HSE06 (relaxed in HSE06) predicts that Cl interstitial in amorphous In-Ga-O (In:Ga = 1:2) (at a site where it rests at charge -1 as a chloride ion, with Cl bonded to Ga at 2.27 Å, Ga at 2.61 Å, Fermi level at the conduction band minimum, against ½Cl2) (remark: a learned potential made the glass; not checked against measurements; one site in one model) has a formation energy in charge state -1 of -0.53 eV.

r2SCAN-D4//ωB97X-D3(BJ) gives the TaF<sub>4</sub>(PH<sub>3</sub>)⁺ + F + 2e⁻ channel in electron ionization of gaseous TaF<sub>5</sub>(PH<sub>3</sub>) (remark: not checked against measurements) a thermochemical onset at 0 K of 12.77 eV.

PBEsol ΔSCF on r2SCAN+rVV10 geometries gives a C atom (in C6H18N3Ti; bonded to 3 H and N; C-N 1.44 Å) of the adsorbed product of the step Ti(NMe2)4 → Ti(NMe2)3* + NMe2* on bare (110)-oriented molybdenum surface (coverage 0.89 per nm²) (remark: not checked against measurements; the product may have lower forms; the hole is probably overscreened in this small cell) a ΔBE(C 1s) relative to C bound to 3 H and N in TDMAT vapor, with the surface's pre-adsorption work function φ added of -0.53 eV.

RPBE gives a single Rh adatom on the Rh_0.75Pt_0.25 surface alloy on Rh(111) (alloyed in the top layer only) (remark: the same calculation in r2SCAN+rVV10 missed its lab check on metal adatoms; functionals disagree on its spin; the added element's arrangement is assumed) an energy change on adsorbing an isolated atom on the surface (negative if bound) of -3.562 eV.

transition-state theory on r2SCAN+rVV10 with PBEsol's prefactor predicts that a Mo monomer on W(211) (remark: this method missed its lab check on barriers; the program warned about an electronic state; the slab's magnetism may be an artefact) has a surface-diffusion hop rate per path, second-lowest-barrier direction, 25 °C of 3.4e-35 s⁻¹, a surface-diffusion hop rate per path, second-lowest-barrier direction, 100 °C of 8.8e-26 s⁻¹, a surface-diffusion hop rate per path, second-lowest-barrier direction, 250 °C of 4.6e-15 s⁻¹ and a surface-diffusion hop rate per path, second-lowest-barrier direction, 400 °C of 4.1e-09 s⁻¹.

RPBE predicts that S<sub>Ag</sub> in Ag (Fm-3m) (remark: not checked against measurements) has a defect formation energy relative to the lowest-energy S site of 0.00 eV.

ωB97X-D3(BJ) gives gaseous Co(CO)3(NO)⁻ (doublet, anion of: tricarbonyl(nitrosyl)cobalt) a largest angle subtended at Co by C and N of 114 deg.

r²SCAN predicts that the asymmetric 35.4° grain boundary (1 -4 1)/(-11 -4 5) (Σ27) in fcc Cu has an areal excess volume of 0.30 Å and a closest Cu-Cu approach of 2.29 Å.

rev-vdW-DF2 gives a 5-layer stack of WS2 in AbA CaC AbA BcB CaC stacking (sites lettered from the bottom, anions in capitals) (remark: not checked against measurements) a VBM relative to the vacuum level above of -5.453 eV and a CB edge position vs. top vacuum level of -4.399 eV.

harmonic transition-state theory on r2SCAN+rVV10//rev-vdW-DF2 predicts that the bond-breaking step that turns adsorbed TiF<sub>3</sub> into adsorbed TiF<sub>2</sub> plus fluorine adatom on N/Ti-terminated TiN(100) (remark: the same calculation in rev-vdW-DF2 missed its lab check on barriers) has a log10 of the rate constant of the forward reaction in s⁻¹ at 200 °C of -1.7, a log10 of the rate constant of the forward reaction in s⁻¹ at 300 °C of 0.8, a log10 of the rate constant of the forward reaction in s⁻¹ at 400 °C of 2.5 and a log10 of the reverse rate coefficient in s⁻¹ per surface site at 300 °C, for unit coverages of the reacting species of 4.6.

r2SCAN+rVV10 gives Ir adatom on free-standing DV-graphene with 4 rim C atoms exchanged for O (remark: this method missed its lab check; a lower state that displaces an atom of the sheet isn't counted) a −ΔE<sub>ads</sub> at the most stable site, relative to the free atom of 2.78 eV, a most favorable site energy measured from bulk iridium of 4.81 eV and a relative energy of the deepest site (zero: adatom on pristine sheet) of -1.59 eV.

r²SCAN gives an O atom (bonded to 2 In and 1 Zn; 3.44 Å from the defect) at interstitial H (charge -1; as H on metal; nearest metals In at 1.7 Å, Ga at 2.4 Å, In at 2.6 Å, In at 3.1 Å and In at 3.2 Å) in InGaZnO<sub>4</sub> with an amorphous structure (remark: such values missed their lab check; a learned potential made the glass; usually not the lowest form at this charge) a C_Q (e²qQ/h) of ¹⁷O of 3.47 MHz and an EFG asymmetry parameter η of 0.50.

r2SCAN-D4//ωB97X-D3(BJ) gives the gas-phase ion-pair formation e⁻ + Se(CF3) → Se⁻ + CF3⁺ + e⁻ (remark: not checked against measurements) a thermochemical onset at 0 K of 9.65 eV.

r2SCAN+rVV10 predicts that HfCl4 adsorbed on a full inhibitor layer of ethanol (bound by EtOH + OH* → C2H5O* + H2O; 4.5 per nm²), less one molecule per cell, on hydroxylated m-ZrO<sub>2</sub>(-111), bridging OH coverage 4.5 nm⁻² (1.33 nm² cell) (remark: not checked against measurements; includes a rearrangement of the surface) has a molecular adsorption energy (negative if bound) of -2.96 eV.

ωB97M-V//r2SCAN+rVV10 predicts that Zr(NMe2)4 adsorbed on α-cristobalite SiO2(101) with 4.9 single silanols per nm² (coverage 0.61 per nm², reacted: ZrC8H26N4 (with H2 from the surface, on O)) (remark: the same calculation in r2SCAN+rVV10 missed its lab check; other products may be lower) has an adsorption energy with surface reaction, referenced to the gas-phase molecule (exothermic negative) of -3.00 eV.

r²SCAN predicts that N_O in amorphous In-Ga-Zn-O (In:Ga:Zn = 1:2:1) (at an O site originally bonded to Zn at 1.99 Å, In at 2.16 Å, Ga at 2.18 Å, In at 2.23 Å, Fermi level at the conduction band minimum, against ½N2 and ½O2) (remark: a learned potential made the glass; not checked against measurements, and a related check on crystals missed; one site in one model; the holes would rather be in the valence band) has a formation energy in charge state +1 of 6.32 eV.